Calculated properties

Mg2InBi [Pmmn, orthorhombic] by PBEsol (remark: doubtful) -> electronic DOS in a window of about ±0.4 eV centered on the Fermi energy 0.444 states/eV per atom
Ta3WS6Se2 [Imm2, orthorhombic], substitutional Sb on the Se site, substitution level 1/4 by r2SCAN+D3(BJ) -> lattice parameter a 3.273 Å, b 25.14 Å, lattice parameter c 5.747 Å, average distance from the dopant site to its 3 nearest neighbors 2.896 Å, change in average atomic volume 0.838 %
TaPt2 [I4/mmm, tetragonal], (110) facet, 4.8 Å thick by r2SCAN+SOC -> work function 4.81 eV
sodium nickel oxide [Pmmn, orthorhombic], (010) facet, 11.3 Å thick by LDA -> electronic DOS in a window of about ±0.2 eV centered on the Fermi energy 0.277 states/eV per atom
Hf2GeSiO8 [Cmmm, orthorhombic], neutral H interstitial, pure-element reservoirs, 24-atom supercell by MACE-MPA-0 (machine-learned potential) -> E_f -0.19 eV
Mn [Cmcm] by HSE06 -> electronic DOS in a window of about ±0.2 eV centered on the Fermi energy 0.784 states/eV per atom
SnPt3S8, neutral Sn-on-Pt antisite defect (site 1 of 2) in a sheet, pure-element reservoirs, 36-atom supercell by PET-MAD-S 1.6 (machine-learned potential) -> E_f -0.23 eV
ordered Ta0.2Nb0.8C [R-3m, rhombohedral], neutral Ta-on-Nb antisite defect (site 1 of 2), 40-atom simulation cell by r2SCAN -> electronic DOS in a window of about ±0.4 eV centered on the Fermi energy 0.342 states/eV per atom
Hf4In2BN [P-3m1, trigonal], substitutional Se on the B site, substitution level 1/4 by rev-vdW-DF2 -> electronic DOS in a window of about ±0.4 eV centered on the Fermi energy 0.372 states/eV per atom
ilmenite NiTiO3 [R-3], Mo substituting for Ti, 1 in 8 by r2SCAN (remark: not the ground state; doubtful) -> cell spin magnetic moment 14 Bohr magnetons, largest local magnetic moment (spin contribution) 1.656 Bohr magnetons
silica [P6322, hexagonal], substitutional Mg on the Si site, 8.33% Mg doping by r2SCAN -> lattice parameter a 5.098 Å, lattice parameter c 8.711 Å, average distance from the dopant site to its 4 nearest neighbors 1.914 Å, change in average atomic volume 4.234 %
Pd6CuAs [I4/mmm, tetragonal] by PBEsol (remark: without LO-TO splitting) -> top zone-centre optical mode 232 cm-1
NbRu2Fe [P4/mmm, tetragonal] by r2SCAN -> net magnetization 1.13 μB/atom
ScAuIn, (11-20)-oriented film, thickness: approx. 9 Å by OFR2 -> electronic DOS in a window of about ±0.2 eV centered on the Fermi energy 1.009 states/eV per atom
Hf6CN5 [P2/m, monoclinic], neutral vacant N site (site 1 of 3), 24-atom simulation cell by HSE06 -> electronic DOS in a window of about ±0.4 eV centered on the Fermi energy 0.245 states/eV per atom
Na3Sr3Sb2Bi [P-62m, hexagonal], (10-10) facet, 7.1 Å thick by r2SCAN+D4 -> surface energy per unit area 0.72 J m-2
Y2Pt6P [R-3m], (0001) surface, 17.0 Å film by r2SCAN+SOC (remark: doubtful: it includes the strain energy of another functional's geometry) -> surface energy per unit area 1.09 J m-2
BaRhBiO6 [P312, trigonal], neutral Rh self-interstitial, pure-element reservoirs, 27-atom supercell by PBEsol -> E_f -2.75 eV
Y2PTe [P63/mmc] by HSE06 (remark: doubtful: it includes the strain energy of another functional's geometry) -> enthalpy of formation -1.82 eV atom⁻¹
LiSr3IrO6 [R-3c] by TM -> electronic DOS in a window of about ±0.4 eV centered on the Fermi energy 0.346 states/eV per atom, DOS spin polarization near E_F -70.62 %, largest local magnetic moment (spin contribution) 1.119 Bohr magnetons
AgCu3Ni2Sn2 [R-3m, rhombohedral], (11-20) facet, 4.3 Å thick by LDA (remark: doubtful: it includes the strain energy of another functional's geometry) -> surface energy per unit area 1.31 J m-2
NbS2Br2 [C2/m, monoclinic], two-dimensional structure, number of layers: 2 by HSE06+D3 -> calculated E_g (direct) 2.593 eV
HfPdCu [I4mm, tetragonal], (110) facet, 14.3 Å thick by r2SCAN+SOC -> work function 4.42 eV
Hf2N [Pnnm], (001) surface, 9.6 Å film by HISS+SOC (remark: doubtful: it includes the strain energy of another functional's geometry) -> surface energy per unit area 2.62 J m-2
CeY3Rh4P4 [C2, monoclinic] by PET-OMat-S (machine-learned potential) -> transverse acoustic velocity v_T in polycrystalline form 2.264 km/s, θ_D from the mean sound velocity 286.0 K
Mg2La8In [C2/m], (001) surface, 22.8 Å film by PBEsol -> electronic DOS in a window of about ±0.2 eV centered on the Fermi energy 1.205 states/eV per atom
Li2CaPbCl6 [R3, rhombohedral], neutral Pb-on-Li antisite defect (site 2 of 2), 30-atom simulation cell by mBJ -> cell spin magnetic moment 1 Bohr magnetons, largest local magnetic moment (spin contribution) 0.460 Bohr magnetons
Pb4SnS2Se3 [Cm, monoclinic], (010) facet, 8.5 Å thick by PBEsol -> surface energy per unit area 0.34 J m-2
Mg3Si2, (100)-oriented film, around 8 angstroms thick, outermost magnesium swapped out for indium by HSE06 -> electronic DOS in a window of about ±0.2 eV centered on the Fermi energy 0.211 states/eV per atom
GaAlGe [F-43m, cubic], (110) facet, 11.0 Å thick by r2SCAN -> surface energy per unit area 0.66 J m-2
Sc2ZrS3 [P63/mmc, hexagonal], neutral vacant S site (next to 6 Sc), pure-element reservoirs, 36-atom supercell by r2SCAN+SOC (remark: doubtful: it includes the strain energy of another functional's geometry) -> E_f 4.18 eV
Y8Zn2In [C2/m, monoclinic] by PET-OMAD-S (machine-learned potential) -> cell volume per atom 26.7 Å3/atom